Computed values

compound & symmetry & functional & calculated band gap [eV] \\
\hline
YAgGe₂Se₄ & Fmm2 & DFT-HSE06 & 1.05 \\
Al₂₄SnGe₄TcO₄₈ & P2 & DFT-HSE06 & 3.18 \\
Rb₂ZnSe₂ (rubidium zinc selenide) & Ibam & DFT-HSE06 & 3.17 \\
Si₃₉BC₃₉As & P1 & DFT-r2SCAN & 2.37 \\